First-principles data

- an adatom of C on free-standing monolayer 2H-MoS2: HSE06 (remark: the same atoms are lower as another defect; such values missed their lab check) charge-state transition level (0/−) referenced to the VBM 2.28 eV, charge-state transition level (0/−) under the CBM -0.06 eV, position of the 0/-1 defect transition level relative to E$_{vac}$ -4.09 eV
- B-Ta2O5 (C2/c), interstitial Ag: r2SCAN with HSE06 band edges (remark: a lower state may be missing; less sure for a partly filled d or f shell; an unsure finite-size correction; the host's gap is unsure) charge-state transition level (4+/3+) referenced to the VBM 0.87 eV, charge-state transition level (4+/3+) under the CBM 3.87 eV